- α-alumina, Mg$_\text{Al}$–N$_\text{O}$ complex, charge +1, spin 1/2, about C1 symmetry, nucleus: O with 4 Al at 1.83 to 2.00 Å, 2.44 Å from the atom with the most spin: DFT-HSE06 isotropic ¹⁷O hyperfine coupling a -6.79 MHz, axial ¹⁷O hyperfine coupling b (A∥ = a + 2b) -7.67 MHz, quadrupole coupling eQVzz/h of ¹⁷O 2.75 MHz, field-gradient asymmetry η 0.17, net spin on the atom (in its Voronoi cell) 0.041 electrons, net s spin on the atom (in its PAW sphere) 0.001 electrons
- incoming O atom adsorbed on Mo(321) with 7.2 Cl per nm² already on the surface, 1.11 nm² cell: rev-vdW-DF2 shortest bond from adsorbate O to surface Mo 2.01 Å
- Sb on Si's site near the interface of SiO2 on Si0.75Ge0.25(001) strained to Si, 1.7 Å into the amorphous SiO2 from interface 1, at a site bonded to 4 O: DFT-HSE06 (remark: one site in one model; includes a wider rearrangement of the stack; this method missed its lab check) transition level above valence band of amorphous SiO2 (0/-1) 4.52 eV, transition level below conduction band of amorphous SiO2 (0/-1) 2.95 eV
- bare hexagonal La2O3(0001), band of the symmetric Mo-O stretch of O bonded to La and Mo (one mode per cell) at the reacting site after the step MoO2Cl2 → MoO2Cl* + Cl*, 1.2 nm² cell: DFT-PBEsol (remark: not checked against measurements; the product may have lower forms; rough, from few k-points) infrared intensity (per cell, summed over both in-plane directions) 13 km/mol
- CN adsorbed on Si-terminated HfSi(210) (axes b < c < a): RPBE//rev-vdW-DF2 (remark: the same calculation in rev-vdW-DF2 missed its lab check) formation energy (against CH4(g), NH3(g) and H2(g)) 2.55 eV
- the gas-phase dissociative ionization e⁻ + Te(NH2)(NHtBu) → Te(NHtBu) + NH2⁺ + 2 e⁻: PBE0-D3(BJ)//ωB97X-D3(BJ) (remark: not checked against measurements) thermochemical threshold energy at 0 K 13.27 eV
- clean m-ZrO$_2$($\bar{1}$11), C atom (in C9H21O3Ti; bonded to H, O and 2 C; one of 3 alike) of reacted Ti(OiPr)4 (split into C9H21O3Ti (on O and Zr) and C3H7O (on Zr)), coverage 0.56 per nm²: r2SCAN+rVV10 (remark: other products may be lower) bond length C-H 1.09 Å, bond length C-O 1.46 Å, bond length C-C 1.52 Å, height above the adsorbate-free surface's top heavy atom 2.1 Å
- W(CO)$_6$ adsorbed on the hydroxylated (010) surface of β-Ga$_2$O$_3$ bearing 5.8 terminal OH/nm² and 5.8 bridging OH/nm², coverage 0.73 per nm², intact: r2SCAN+rVV10 deformation energy of the surface 0.09 eV, deformation energy of the adsorbate 0.02 eV, interaction energy of the deformed adsorbate and surface -0.89 eV, nonlocal dispersion term of the adsorption energy -0.52 eV
- N dangling bond (backed by two Si) with added OH near the interface of Si4O5N2 on Si(001), 4.5 Å into the amorphous Si4O5N2 from interface 2: HISS (remark: one site in one model; the site was built around H, so may be tight; a lower structure may be missing; not checked against measurements) binding energy (positive if bound) relative to a free OH radical (charge 0 before and after) 2.76 eV, binding energy (positive if bound) relative to a free OH radical (Fermi level at the VBM of Si) 2.71 eV, binding energy (positive if bound) relative to a free OH radical (Fermi level at mid-gap of Si) 2.00 eV, binding energy (positive if bound) relative to a free OH radical (Fermi level at the CBM of Si) 1.30 eV
- platinum dialuminide (Fm$\bar{3}$m), fluorite-type structure, in uniaxial strain normal to (111), lateral lattice held: RPBE true tensile stress (at 1.2% tensile strain) 2.13 GPa, true tensile stress (at 3% tensile strain) 5.03 GPa, true tensile stress (at 6% tensile strain) 9.39 GPa, true tensile stress (at 9% tensile strain) 13.0 GPa, true tensile stress (at 12% tensile strain) 15.7 GPa, true tensile stress (at 15% tensile strain) 17.8 GPa
- a-InGaZnO$_4$ at a low density of 5.24 g/cm³, In atom (bonded to 5 O; to 6 O without the defect; 2.57 Å from the defect) at an O vacancy (charge +2; the missing O was bonded to 1 In and 2 Ga; nearest metals Ga at 2.0 Å, In at 2.6 Å, Zn at 2.8 Å, Ga at 2.8 Å and Ga at 3.2 Å): LAK on r2SCAN geometries (remark: such values missed their lab check, which had only other elements; a learned potential made the glass; includes a lasting rearrangement of the glass) quadrupole coupling C_Q of ¹¹⁵In 157 MHz
- bare Rh(111) surface, surface Rh atom (bonded to 9 Rh, and to C of the adsorbate; 0.2 Å above the adsorbate-free surface's top heavy atom; one of 2 alike) beside the adsorbed product of the step ZnEt* → Zn* + Et* (earlier: ZnEt2 dissociates at its bond to Et), coverage 1.01 per nm²: r2SCAN ΔSCF on r2SCAN+rVV10 geometries (remark: its lab check passed, but had no case like this; the product may have lower forms) core-level Rh 3d5/2 binding energy (from the Fermi level, calibrated to one measured line) 307.10 eV, core-level Rh 3d5/2 binding-energy shift (relative to the substrate's own line) -0.12 eV, initial-state part of the Rh 3d5/2 shift (relative to the substrate's own line) -0.38 eV, final-state (screening) part of the Rh 3d5/2 shift (relative to the substrate's own line) 0.26 eV
- HfBr$_2$* + H* → HfBr* + HBr* on HfN(100) (Hf/N termination): harmonic transition-state theory on rev-vdW-DF2 (remark: this method missed its lab check on barriers; a lower path, on which other bonds change too, may exist; freeing the products takes more than this barrier; a reactant or product has no intact minimum) log10 of the forward rate constant in s⁻¹ (200 °C, per site at unit coverages) -22.7, log10 of the forward rate constant in s⁻¹ (300 °C, per site at unit coverages) -16.4, log10 of the forward rate constant in s⁻¹ (400 °C, per site at unit coverages) -12.0
- reaction Ru(hfac)2(CO)2* → Ru(hfac)(CO)2* + hfac* on Ru(0001), hfac: hexafluoroacetylacetonate: r2SCAN+rVV10//rev-vdW-DF2 (remark: this method puts whole depositions too far uphill) reaction energy (each species adsorbed separately) -1.71 eV
- gas-phase ligand exchange Ni(CH2CHCH2)Cp + In(CH3)3 → Ni(CH3)Cp + In(CH2CHCH2)(CH3)2: collision-limit rate theory on ωB97M-V//ωB97X-D3(BJ) (remark: not checked against measurements; no saddle was found, and the real rate may be far lower; one step's saddle wasn't found in DFT; needs a change of spin, so may be far slower; another path, which needs no crossing of spins, may set the rate) log10 of an upper bound on the rate constant in cm³ molecule⁻¹ s⁻¹ (100 °C, triplet path, high-pressure limit) -21.8, log10 of an upper bound on the rate constant in cm³ molecule⁻¹ s⁻¹ (200 °C, triplet path, high-pressure limit) -18.8, log10 of an upper bound on the rate constant in cm³ molecule⁻¹ s⁻¹ (300 °C, triplet path, high-pressure limit) -16.8, log10 of an upper bound on the rate constant in cm³ molecule⁻¹ s⁻¹ (400 °C, triplet path, high-pressure limit) -15.4
- bare GaP(110) surface, recoil ejection of Ga from the surface, kick along the outward normal to the Ga atom, which has 3 Ga-P bonds to the surface and lies 0.60 Å below the highest atom, 1.25 nm² cell at 0 K, one trajectory after a recoil of 7.103 eV: r2SCAN molecular dynamics force pulling the Ga back (at 13.39 fs) 2.36 eV/Å, force pulling the Ga back (at 24.66 fs) 2.85 eV/Å, force pulling the Ga back (at 40.1 fs) 1.27 eV/Å, force pulling the Ga back (at 54.31 fs) 0.71 eV/Å, force pulling the Ga back (at 72.34 fs) 0.88 eV/Å, force pulling the Ga back (at 91.89 fs) 1.07 eV/Å